| Formula | Symmetry | Case | Theory | Remark | E_vac − EF [eV] | measured |
|---|---|---|---|---|---|---|
| Pd2Pt4Mg2B | No. 139 | (101) surface, film thickness 13.9 Å | GGA-PBEsol | - | 5.09 | - |
| ThPd2Ge2 | - | (100) film, about 8 Å thick, with Ga for the outermost Ge | GGA-PBEsol | - | 4.15 | - |
| Au2MgCa | No. 166 | (10-10) surface, film thickness 9.4 Å | MGGAC | - | 3.31 | - |
| Cu3YSr2O6 | No. 123 | (101) surface, film thickness 10.7 Å | r²SCAN | - | 3.51 | - |
| Ti3Ta2C5 | No. 71 | (010) surface, film thickness 4.4 Å | GGA-PBEsol | - | 3.60 | - |
| HfNiGe | Pnma | (010) surface, 9.6 Å film | r²SCAN | - | 4.40 | - |
| AuYCaGe | No. 216 | (110) surface, film thickness 7.5 Å | TASK | - | 2.72 | - |
| Ta3Mo | Immm | (010) surface, 6.9 Å film | HSE | - | 4.90 | - |
| CuIrS2 | - | (11-20) film, about 14 Å thick (on the ordered crystal's own axes), with Ru for the outermost Ir | HSE | doubtful: this k-mesh is coarse for a metal | 4.89 | - |
| SnPt2SrAs | No. 11 | (010) surface, film thickness 8.9 Å | GGA-PBEsol | - | 4.05 | - |
| SnW2TaS8 | - | point defect Se_S (next to 3 W) in a sheet, 1 of 32 replaced | r2SCAN+SOC | - | 5.94 | - |
| Al4AgLaGe2 | No. 166 | (10-10) surface, film thickness 4.9 Å | DFT-LDA | - | 4.49 | - |
| ScZrRuIn | P4mm | (110) surface, 11.4 Å film | HSE | - | 4.12 | - |
| Cu4Ca3Sr | No. 156 | (11-20) surface, film thickness 10.4 Å | r²SCAN | - | 2.97 | - |
| Co3Ru2 | - | (001) slab, roughly 13 Å in thickness, a {110} face of the cubic parent, outermost ruthenium substituted with palladium | GGA-PBEsol | - | 4.59 | - |
| Y6Mg2C | No. 12 | (001) surface, film thickness 22.7 Å | r²SCAN | - | 3.73 | - |
| Al3CuRu2 | - | (010) slab, roughly 12 Å in thickness, a {110} face of the cubic parent, outermost ruthenium substituted with cobalt | HSE | doubtful | 4.69 | - |
| In2Mg7 | No. 162 | (10-11) surface, film thickness 8.1 Å | GAM | - | 3.64 | - |
| β-W | - | (311) surface, film thickness 3.6 Å | HSE | - | 4.68 | W (bcc, Im-3m): work function = 4.5 eV (single crystal, (311) face, probe-hole field emission microscopy) |
| PtNi2Cu3 | Cm | (010) surface, 5.2 Å film | HSE | doubtful | 4.33 | - |
| Ni3Au2CuSn6 | P-3m1 | (10-10) surface, 10.6 Å film | DFT-LDA | - | 4.45 | - |
| La3Cu | P4/mmm | (110) surface, 12.8 Å film | r²SCAN | - | 2.72 | - |
| Nb3TiC3 | No. 160 | (11-20) surface, film thickness 7.7 Å | GGA-PBEsol | - | 3.60 | - |
| Sn6Au3NiPd2 | No. 12 | (110) surface, film thickness 8.1 Å | OFR2 | - | 4.38 | - |